DFT results

BaGeP [P-6m2, no. 187]; DFT-r2SCAN; ΔE_f: -0.67 eV per atom
Au2MgSiO4 [C2/m, no. 12]; r²SCAN+D3(BJ); ΔE_f: -1.82 eV per atom
Ti3NbCN3 [Pmm2, no. 25]; DFT-r2SCAN; ΔE_f: -1.58 eV per atom
Ga2TeS [R3m]; RPA@r²SCAN (remark: doubtful: it includes the strain energy of another functional's geometry); ΔE_f: -0.29 eV per atom